1. Cs2Se, (010)-oriented slab, thickness t ≈ 10 Å: PBEsol electron affinity (EA) 1.0 eV
2. ordered BiOCl0.5Br0.5 in P4mm, freestanding sheet, 2-layer slab: HSE06@PBE electron affinity (EA) 4.6 eV
3. KIrS2 (11-20) surface in R3m, 9.2 Å thick film: HISS+SOC electron affinity (EA) 2.4 eV
4. BaBi2F12 in P-1, sheet, 2 layers: HISS electron affinity (EA) 7.3 eV
5. NaLi2LaP2 (11-20) surface in P-3m1, 10.7 Å thick film: HISS electron affinity (EA) 2.5 eV
6. SbSeCl in C2/m, freestanding sheet, layer count 1: mTASK electron affinity (EA) 4.2 eV
7. YAlCO (11-20) surface in P63mc, 6.9 Å thick film: r2SCAN+D3(BJ) electron affinity (EA) 1.7 eV
8. HfSn2S3Se3, freestanding sheet: r2SCAN+rVV10 (remark: doubtful) electron affinity (EA) 5.5 eV